DFT results

Calculations on an ordered In0.5Al0.5As0.5Sb0.5(11-20) slab in R3m (10.8 Å thick) with HISS yield an E_vac − E_CBM of 4.04 eV.
With r2SCAN+D4, we obtain for a RbLaS2(11-20) slab in R-3m (4.3 Å thick) an E_vac − E_CBM of 1.55 eV.
Calculations on a Sr2Ca2Bi2S(100) slab in I4/mmm (5.2 Å thick) with HSE yield an E_vac − E_CBM of 2.15 eV.
With BEEF-vdW, we obtain for the (100) surface of CdHgSSe in Pmn21 (8.5 Å film) an E_vac − E_CBM of 4.77 eV.
Calculations on a Ca4BiTe2Br(100) slab in I4/mmm (9.4 Å thick) with HSE yield an E_vac − E_CBM of 2.33 eV.
Calculations on a sheet of CaS2C2O6F6 in R-3 (2 layers thick) with HSE06+D3 yield an E_vac − E_CBM of 0.83 eV.
Calculations on a SrCuSF(100) slab in P4/nmm (9.7 Å thick) with HSE yield an E_vac − E_CBM of 1.85 eV.
Calculations on an ordered Mg0.4Hg0.2Zn0.4Se(11-20) slab in R3m (8.3 Å thick) with HSE yield an E_vac − E_CBM of 3.79 eV.
With r²SCAN, we obtain for an ordered In0.8Al0.2P0.4Sb0.6(010) slab in Cm (8.7 Å thick) an E_vac − E_CBM of 3.79 eV.
Calculations on a Rb2PdBr4Cl2(101) slab in I4/mmm (17.6 Å thick) with GGA-PBEsol yield an E_vac − E_CBM of 5.50 eV.
With PBEsol+D3, we obtain for a GaAl2As3(11-20) slab in P3m1 (8.0 Å thick) an E_vac − E_CBM of 4.06 eV.
With r2SCAN+D3(BJ), we obtain for the (001) surface of InP in P42/mnm (10.4 Å film) an E_vac − E_CBM of 4.23 eV. Measurements on InP (zincblende, F-43m) find an electron affinity of 4.35 eV (300 K).
Calculations on the (100) surface of In2Ga2S3Se3 in C2 (9.5 Å film) with HSE yield an E_vac − E_CBM of 4.78 eV.
With r2SCAN+D3(BJ)-ATM, we obtain for the (010) surface of SrCuInS3 in P21/m (7.8 Å film) an E_vac − E_CBM of 3.12 eV.
Calculations on a TaIrO4(100) slab in C2/m (5.9 Å thick) with GGA-PBEsol yield an E_vac − E_CBM of 5.39 eV.
Calculations on Br substituting for I in a sheet of NbO2I (25% Br) with HSE (remark: doubtful) yield an E_vac − E_CBM of 4.64 eV.